First-principles data

We ran r2SCAN+rVV10 on SbSe2 (C2/m) (remark: without LO-TO splitting) and found that its top zone-centre optical mode is 264 1/cm.